DFT results

Pb2SrRb2Se4 (C2/m) by DFT (r2SCAN) -> mean distance between the rubidium site and the 14 closest atoms 3.984 Å
Cu2Sc2Ba3O5S2 (I4/mmm) by DFT (r2SCAN) (remark: without LO-TO splitting) -> highest Γ-point phonon frequency 716 1/cm
CoFeWSi (F-43m), using the NbFeCoSi cell parameters by PBEsol+SOC -> net magnetic moment μ 0.6 Bohr magnetons per atom
AuIn2Ni3 (P6/mmm) by DFT (PBEsol) (remark: without LO-TO splitting) -> highest Γ-point phonon frequency 247 1/cm
Mg2Ge2PBi3 (C2) by DFT (PBEsol) -> ω_max(Γ) of the simulation cell 349.4 1/cm
diarsenic triselenide (As2Se3) (P-3m1) by rVV10 -> calculated E_gap 0.3 eV [experiment: As2Se3 (amorphous): optical gap 1.77 eV]
Mo3TiC2P2 (P3m1) by optPBE-vdW -> mean atomic volume 13 Å³ per atom
AlWO4 (Cmmm), ε_biax = +2% in the (001) plane by r2SCAN-L -> D(E) averaged from about 0.2 eV below to about 0.2 eV above E_F 0.186 states/eV per atom, strain energy E_s 11.73 meV/atom, average in-plane stress (σ_xx + σ_yy)/2 (tensile > 0) 9.793 GPa
rutile-type ruthenia, -2.25% biaxial strain parallel to (001), zero out-of-plane strain by DFT (r2SCAN) -> D(E) averaged from about 0.2 eV below to about 0.2 eV above E_F 0.470 states/eV per atom, strain energy E_s 20.71 meV/atom, average in-plane stress (σ_xx + σ_yy)/2 (tensile > 0) -14.98 GPa
AlZn2Sc (P4/mmm), using the ScZn2Ga cell parameters by DFT (PBEsol) -> basal-plane resistivity due to electron-phonon scattering at 300 K 14.52 uOhm cm, phonon-induced electrical resistivity in the c direction at 300 K 13.15 uOhm cm, electron-phonon coupling parameter 0.423, electron mean free path at 300 K 6.845 nm
Hf3ZrS2 (P-3m1) by PET-OMat-S (machine-learned potential) -> elastic tensor component C44 84.96 GPa, ω_max(Γ) of the simulation cell 359.4 1/cm, ΔH_mix relative to Zr2S (P-3m1) and Hf2S (P-3m1) 0.159 meV/atom, ν_VRH 0.287, polycrystalline longitudinal elastic wave velocity v_l 4.734 km/s, transverse wave speed c_T in a polycrystalline solid 2.588 km/s
Mg2Cd3SeTe4 (I-4m2), under 2 GPa by DFT (r2SCAN) -> mean atomic volume 32 Å³ per atom
ordered Zn0.5Cd0.5P2 (Pc) by SevenNet-0 (machine-learned potential) -> Voigt–Reuss–Hill shear modulus 14.11 GPa, Hill-averaged Young's modulus 38.54 GPa, ω_max(Γ) of the simulation cell 363.6 1/cm, ΔH_mix relative to CdP2 (Pna21) and ZnP2 (Pna21) 6.508 meV/atom, ν_VRH 0.365, polycrystalline longitudinal elastic wave velocity v_l 4.188 km/s
Al6CuTi (Fm-3m) by HSE03 -> calculated E_gap 0.0 eV
CdNaKS2 (P2/c) by DFT-LDA -> CBM effective mass 0.29 m_e
Rh2ZrSc (P4/mmm) by DFT-LDA (remark: doubtful) -> mean carrier speed at the Fermi energy 3.890 10⁵ m/s
Zr4WCr (P4/mmm) by LAK -> net magnetic moment μ 0.3 Bohr magnetons per atom
platinum digermanide (PtGe2) (Pnnm) by AM05 -> D(E) averaged from about 0.2 eV below to about 0.2 eV above E_F 0.365 states/eV per atom
GaLuRb2Br5Cl (P1) by DFT-LDA (remark: doubtful: it includes the strain energy of another functional's geometry) -> formation energy -1.8 eV/atom
AuAlS2 (P3m1) by DFT (PBEsol) -> formation energy -0.6 eV/atom
CdNa2SbH (P4/mmm) by SCAN -> formation energy -0.3 eV/atom
zinc silicon nitride (ZnSiN2) (R-3m) by GW (G0W0 from PBEsol) -> calculated E_gap 3.5 eV
Mn2ErSi2 (I4/mmm) by DFT (PBEsol) -> net magnetic moment μ 1.2 Bohr magnetons per atom
CsLiSnF6 (P312), on the lattice of CsLiTiF6 by DFT (PBEsol) -> static dielectric constant ε_0 5